Task: estimate the r2SCAN+rVV10 result for HfS2 (R-3m).
Answer: single-layer ionisation potential 6.71 eV, 1L electron affinity 5.08 eV, layer height h from lowest to highest nucleus 2.87 Å, single-layer strain on separation from the parent crystal 0.0 %, interlayer d-spacing of the bulk 6.01 Å and shortest interatomic distance between layers 3.77 Å

Q: What does r2SCAN+rVV10 give for Sr2TeAt2 (P-3m1)?
A: The single-layer ionisation potential is 6.33 eV, the 1L electron affinity is 3.24 eV, the layer height h from lowest to highest nucleus is 7.72 Å, the single-layer strain on separation from the parent crystal is 0.0 %, the interlayer d-spacing of the bulk is 11.14 Å and the shortest interatomic distance between layers is 4.38 Å.

Task: estimate the r2SCAN+rVV10 result for InZnF3 (Cmcm).
Answer: single-layer ionisation potential 4.57 eV, 1L electron affinity 4.03 eV, layer height h from lowest to highest nucleus 5.02 Å, interlayer d-spacing of the bulk 6.02 Å and shortest interatomic distance between layers 3.17 Å

Task: estimate the r2SCAN+rVV10 result for GeTaF7 (P21/m).
Answer: single-layer ionisation potential 8.19 eV, 1L electron affinity 3.13 eV, layer height h from lowest to highest nucleus 3.56 Å, interlayer d-spacing of the bulk 4.96 Å and shortest interatomic distance between layers 2.76 Å

Q: What does r2SCAN+rVV10 give for Sb (R-3m)?
A: The single-layer ionisation potential is 5.07 eV, the 1L electron affinity is 3.56 eV, the layer height h from lowest to highest nucleus is 1.62 Å, the single-layer strain on separation from the parent crystal is -5.9 %, the interlayer d-spacing of the bulk is 3.78 Å and the shortest interatomic distance between layers is 3.38 Å.

Task: estimate the r2SCAN+rVV10 result for TeSe2 (C2/m).
Answer: single-layer ionisation potential 5.49 eV, 1L electron affinity 3.79 eV, layer height h from lowest to highest nucleus 1.81 Å, interlayer d-spacing of the bulk 4.81 Å and shortest interatomic distance between layers 3.56 Å

Q: What does r2SCAN+rVV10 give for PaIn2TlCl8 (P2/m)?
A: The single-layer ionisation potential is 6.11 eV, the 1L electron affinity is 5.20 eV, the layer height h from lowest to highest nucleus is 3.19 Å, the interlayer d-spacing of the bulk is 5.09 Å and the shortest interatomic distance between layers is 3.35 Å.

Q: What does r2SCAN+rVV10 give for SrSnBr4 (C2/m)?
A: The single-layer ionisation potential is 6.62 eV, the 1L electron affinity is 3.64 eV, the layer height h from lowest to highest nucleus is 3.23 Å, the interlayer d-spacing of the bulk is 6.19 Å and the shortest interatomic distance between layers is 3.92 Å.

Task: estimate the r2SCAN+rVV10 result for Sb3O2F5 (P2/c).
Answer: single-layer ionisation potential 7.10 eV, 1L electron affinity 2.66 eV, layer height h from lowest to highest nucleus 7.92 Å, interlayer d-spacing of the bulk 5.85 Å and shortest interatomic distance between layers 2.69 Å

Task: estimate the r2SCAN+rVV10 result for PaCrTe4 (C2/m).
Answer: single-layer ionisation potential 5.63 eV, 1L electron affinity 4.65 eV, layer height h from lowest to highest nucleus 3.56 Å, single-layer strain on separation from the parent crystal 0.0 %, interlayer d-spacing of the bulk 6.80 Å and shortest interatomic distance between layers 3.96 Å

Q: What does r2SCAN+rVV10 give for SbSeI (P2_1/m)?
A: The single-layer ionisation potential is 5.90 eV, the 1L electron affinity is 4.28 eV, the layer height h from lowest to highest nucleus is 4.27 Å, the interlayer d-spacing of the bulk is 6.82 Å and the shortest interatomic distance between layers is 3.92 Å.

Task: estimate the r2SCAN+rVV10 result for NiPt2Se6 (C2/m).
Answer: single-layer ionisation potential 5.69 eV, 1L electron affinity 4.89 eV, layer height h from lowest to highest nucleus 2.68 Å, interlayer d-spacing of the bulk 5.70 Å and shortest interatomic distance between layers 3.69 Å

Q: What does r2SCAN+rVV10 give for BaSn2Cl6 (C2/m)?
A: The single-layer ionisation potential is 6.32 eV, the 1L electron affinity is 2.25 eV, the layer height h from lowest to highest nucleus is 6.10 Å, the interlayer d-spacing of the bulk is 8.91 Å and the shortest interatomic distance between layers is 3.17 Å.

Task: estimate the r2SCAN+rVV10 result for UBiS4 (P2/m).
Answer: single-layer ionisation potential 6.54 eV, 1L electron affinity 5.40 eV, layer height h from lowest to highest nucleus 2.88 Å, single-layer strain on separation from the parent crystal 0.0 %, interlayer d-spacing of the bulk 5.80 Å and shortest interatomic distance between layers 3.61 Å

Task: estimate the r2SCAN+U+rVV10 result for Re2NiO8 (C2/m).
Answer: single-layer ionisation potential 8.77 eV, 1L electron affinity 5.10 eV, net magnetic moment of the monolayer 2 μB per formula unit, layer height h from lowest to highest nucleus 6.25 Å, interlayer d-spacing of the bulk 5.66 Å and shortest interatomic distance between layers 2.88 Å

Q: What does r2SCAN+rVV10 give for Sb3AsS6 (Cmc2_1)?
A: The single-layer ionisation potential is 6.31 eV, the 1L electron affinity is 4.30 eV, the layer height h from lowest to highest nucleus is 7.28 Å, the interlayer d-spacing of the bulk is 7.77 Å and the shortest interatomic distance between layers is 3.32 Å.

Task: estimate the r2SCAN+rVV10 result for LaSbO3 (P2_1/m).
Answer: single-layer ionisation potential 4.94 eV, 1L electron affinity 2.37 eV, layer height h from lowest to highest nucleus 5.00 Å, interlayer d-spacing of the bulk 6.80 Å and shortest interatomic distance between layers 3.44 Å

Task: estimate the r2SCAN+rVV10 result for CaBi2O4 (R-3m).
Answer: single-layer ionisation potential 4.77 eV, 1L electron affinity 1.44 eV, layer height h from lowest to highest nucleus 5.93 Å, single-layer strain on separation from the parent crystal 0.0 %, interlayer d-spacing of the bulk 9.59 Å and shortest interatomic distance between layers 3.76 Å

Q: What does r2SCAN+rVV10 give for ThH2Br2 (R-3m)?
A: The single-layer ionisation potential is 7.41 eV, the 1L electron affinity is 4.02 eV, the layer height h from lowest to highest nucleus is 4.41 Å, the single-layer strain on separation from the parent crystal is 0.0 %, the interlayer d-spacing of the bulk is 8.16 Å and the shortest interatomic distance between layers is 3.75 Å.

Task: estimate the r2SCAN+rVV10 result for WCu2Se4 (P-42m).
Answer: single-layer ionisation potential 5.40 eV, 1L electron affinity 3.95 eV, layer height h from lowest to highest nucleus 2.82 Å, single-layer strain on separation from the parent crystal 0.0 %, interlayer d-spacing of the bulk 5.51 Å and shortest interatomic distance between layers 3.80 Å

Q: What does r2SCAN+rVV10 give for MgPbI4 (C2/m)?
A: The single-layer ionisation potential is 6.31 eV, the 1L electron affinity is 3.20 eV, the layer height h from lowest to highest nucleus is 3.61 Å, the interlayer d-spacing of the bulk is 6.94 Å and the shortest interatomic distance between layers is 4.12 Å.

Task: estimate the r2SCAN+rVV10 result for Te2Se (Pnnm).
Answer: single-layer ionisation potential 4.52 eV, 1L electron affinity 3.59 eV, layer height h from lowest to highest nucleus 2.04 Å, interlayer d-spacing of the bulk 4.90 Å and shortest interatomic distance between layers 3.88 Å

Q: What does r2SCAN+rVV10 give for CdI (P-3m1)?
A: The single-layer ionisation potential is 6.07 eV, the 1L electron affinity is 3.30 eV, the layer height h from lowest to highest nucleus is 5.96 Å, the single-layer strain on separation from the parent crystal is 0.0 %, the interlayer d-spacing of the bulk is 9.43 Å and the shortest interatomic distance between layers is 4.25 Å.

Q: What does r2SCAN+rVV10 give for TiPbO3 (C2/m)?
A: The single-layer ionisation potential is 5.60 eV, the 1L electron affinity is 2.22 eV, the layer height h from lowest to highest nucleus is 4.61 Å, the interlayer d-spacing of the bulk is 5.75 Å and the shortest interatomic distance between layers is 2.80 Å.